Simulation summary

ωB97M-V/SMD//B3LYP-D4 run on aqueous cleavage of the Si-B bond of SiH2(OH)-BH3⁻ (a cluster model of boron-doped silicon) by F⁻, 3 further explicit waters, etchant at 1 mol/L, direct path with no adduct (remark: this method missed its lab check; continuum solvation is poor at so high a charge) finished: free energy of activation ΔG_act (25 °C, max. rise from reactants or any prior minimum) = 158.0 kJ/mol, log10 of the reaction rate per bond in 1/s from the Eyring equation at 25 °C with 1 M etchant = -14.9, log_10 of the per-bond second-order Eyring rate constant (M⁻¹ s⁻¹) at 25 °C in the dilute limit = -14.9
r2SCAN-D4/SMD//B3LYP-D4 run on cleavage of the Ge-H bond in GeH(GeH3)2-H (Ge cluster model) by aqueous OH⁻, 6 further explicit waters, etchant at 1 mol/L, an alternative to the lowest path found, direct path with no adduct (remark: this method missed its lab check; ωB97M-V's barriers for Ge and SiGe are far above those from measured etch rates) finished: free energy of activation ΔG_act (25 °C, max. rise from reactants or any prior minimum) = 118.5 kJ/mol
ωB97M-V/SMD//B3LYP-D4 run on the aqueous cleavage of the Si-Ge bond of SiH2(GeH3)-GeH3 (a cluster model of SiGe) by water (helped by NH3), 3 further explicit waters, etchant at 1 mol/L, direct path with no adduct (remark: this method missed its lab check; ωB97M-V's barriers for Ge and SiGe are far above those from measured etch rates) finished: free energy of activation ΔG_act (25 °C, max. rise from reactants or any prior minimum) = 78.0 kJ/mol, log10 of the reaction rate per bond in 1/s from the Eyring equation at 25 °C with 1 M etchant = -0.9, log_10 of the per-bond second-order Eyring rate constant (M⁻¹ s⁻¹) at 25 °C in the dilute limit = -0.9
LC-ωPBE-D3(BJ)/SMD//B3LYP-D4 run on aqueous oxidation of the Si-Si bond of SiH2(OH)-Si(SiH3)(GeH3)2 (a cluster model of SiGe) by peracetic acid, 3 further explicit waters, etchant at 1 mol/L, multistep oxidation (remark: this method missed its lab check) finished: free energy of activation ΔG_act (25 °C, max. rise from reactants or any prior minimum) = 96.8 kJ/mol, log10 of the reaction rate per bond in 1/s from the Eyring equation at 25 °C with 1 M etchant = -4.2
ωB97M-V/SMD//B3LYP-D4 run on Si–H bond cleavage in SiF3-H by HF2⁻ in aqueous solution, 3 further explicit waters, etchant at 1 mol/L, associative path (remark: this method missed its lab check; rough, as its top isn't a saddle) finished: free energy of activation ΔG_act (25 °C, max. rise from reactants or any prior minimum) = 29.6 kJ/mol, log10 of the reaction rate per bond in 1/s from the Eyring equation at 25 °C with 1 M etchant = 7.6
r2SCAN-D4/SMD//B3LYP-D4 run on the aqueous cleavage of the Si-C bond of Si(OH)3-C(SiH3)3 (a cluster model of SiC or SiCO) by water, 3 further explicit waters, in pure water, direct path with no adduct (remark: this method missed its lab check) finished: free energy of activation ΔG_act (25 °C, max. rise from reactants or any prior minimum) = 108.8 kJ/mol, lg(k/s⁻¹) per bond from Eyring theory in pure H2O at 25 °C = -6.3
ωB97M-V/SMD//B3LYP-D4 run on the aqueous cleavage of the Si-Si bond of SiF-Si under the dimer of a nine-atom cage cut from Si(100) and capped with H (a cluster model of silicon) by HF, 3 further explicit waters, etchant at 1 mol/L, an alternative to the lowest path found, associative path (remark: this method missed its lab check; the vibrations don't confirm a saddle) finished: free energy of activation ΔG_act (25 °C, max. rise from reactants or any prior minimum) = 85.7 kJ/mol
ωB97M-V/C-PCM//B3LYP-D4 run on the aqueous cleavage of the Si-H bond of Si-H on the dimer of a nine-atom cage cut from Si(100) and capped with H (a cluster model of silicon) by F⁻, 3 further explicit waters, etchant at 1 mol/L, associative path (remark: this method missed its lab check; B3LYP-D4 and ωB97M-V disagree, so the saddle may be misplaced; a lower path may exist) finished: free energy of activation ΔG_act (25 °C, max. rise from reactants or any prior minimum) = 141.9 kJ/mol, log10 of the reaction rate per bond in 1/s from the Eyring equation at 25 °C with 1 M etchant = -12.1
LC-ωPBE-D3(BJ)/SMD//B3LYP-D4 run on In–P bond cleavage in In(OH)2(H2O)-PH2 (InP cluster model) by acetic acid in aqueous solution, 3 further explicit waters, etchant at 1 mol/L, an alternative to the lowest path found, a path on which the metal first binds the new group (remark: this method missed its lab check; the metal has fewer neighbors than in many solids, so may react far more easily than its film; the metal may hold too few waters; ωB97M-V's barriers on metals are below measured ones) finished: free energy of activation ΔG_act (25 °C, max. rise from reactants or any prior minimum) = 89.4 kJ/mol
PBE0-D3(BJ)/SMD//B3LYP-D4 run on W–O bond cleavage in WO2(OH)-OWO2OH (WO3 cluster model) by HF2⁻ and NH4⁺ in aqueous solution, 3 further explicit waters, etchant at 1 mol/L, its parts already together, an alternative to the lowest path found, a path on which the metal first binds the new group (remark: this method missed its lab check; the metal has fewer neighbors than in many solids, so may react far more easily than its film; the metal may hold too few waters; ωB97M-V's barriers on metals are below measured ones; forms with a further bridge, which can be much lower, were left out) finished: free energy of activation ΔG_act (25 °C, max. rise from reactants or any prior minimum) = 49.5 kJ/mol
ωB97M-V/C-PCM//B3LYP-D4 run on the aqueous cleavage of the Si-O bond of SiF3-OPO(OH)2 (a cluster model of phosphosilicate glass) by HF, 3 further explicit waters, etchant at 1 mol/L, associative path (remark: this method missed its lab check) finished: free energy of activation ΔG_act (25 °C, max. rise from reactants or any prior minimum) = 48.8 kJ/mol, log10 of the reaction rate per bond in 1/s from the Eyring equation at 25 °C with 1 M etchant = 4.2
ωB97M-V/SMD//B3LYP-D4 run on aqueous etch step in which HF cleaves the Si-O bond of Si(OH)2-O in the ring cluster Si(OH)2O(SiH2O)2 used to model strained SiO2, 3 further explicit waters, etchant at 1 mol/L, associative path (remark: this method missed its lab check) finished: free energy of activation ΔG_act (25 °C, max. rise from reactants or any prior minimum) = 52.4 kJ/mol, log10 of the reaction rate per bond in 1/s from the Eyring equation at 25 °C with 1 M etchant = 3.6, log_10 of the per-bond second-order Eyring rate constant (M⁻¹ s⁻¹) at 25 °C in the dilute limit = 3.6